DFT results

Tricarbonyl(trimethylenemethane)ruthenium adsorbed on a full inhibitor layer of 2,2,6,6-tetramethyl-3,5-heptanedione (enol) (bound by Hthd → C11H19O2* + ½ H2; 1.7 per nm²), less one molecule per cell, on clean TiN (100) facet (lateral cell area: 1.78 nm²) was studied in r²SCAN+rVV10 (remark: its electronic state is in doubt), where its shortest distance from the molecule's O to the surface's Ti equals 2.15 Å, its shortest distance from the molecule's C to the surface's Ti equals 2.13 Å, its height of the precursor's Ru above the undisturbed layer's top heavy atom equals -2.2 Å and its net Bader charge of the adsorbed molecule equals -1.20 e.